Computed values

CsK3Ag2SbBi in Pm was studied in LDA (remark: doubtful: it includes the strain energy of another functional's geometry), where its energy of mixing from K4Ag2SbBi and Cs4Ag2SbBi in the Amm2 structure equals 12.21 meV/atom.